Calculated properties

Ga9NAs8 in P31m; GFN1-xTB (tight binding); cell volume per atom: 22.6 A^3/atom
tetragonal GaTaHf in No. 129; TM; cell volume per atom: 18.3 A^3/atom
MgCdS2 in I-42d; vdW-DF; cell volume per atom: 25.8 A^3/atom
rhombohedral Sr2SeTe in No. 166; PET-OMAD-S (machine-learned potential); cell volume per atom: 32.8 A^3/atom